crystal	method	result
vapor-phase conversion of Nb(CH₃O)₅ and NH₂ into Nb(CH₃O)₄(HCHO) and NH₃ by an abstraction mechanism	ωB97X-D3(BJ)	charge on Nb in the first product from Hirshfeld population analysis 1.00 e; new N–H bond length in the second product 1.01 Å; Mayer bond order of the new N-H bond in the second product 1.00; net charge on N in the second product from Hirshfeld population analysis -0.33 e
the gas-phase abstraction NbCl5 + GeH3 → NbCl4 + GeH3Cl	ωB97X-D3(BJ)	charge on Nb in the first product from Hirshfeld population analysis 0.67 e; new Ge–Cl bond length in the second product 2.15 Å; Mayer bond order of the new Ge-Cl bond in the second product 1.01; net charge on Ge in the second product from Hirshfeld population analysis 0.33 e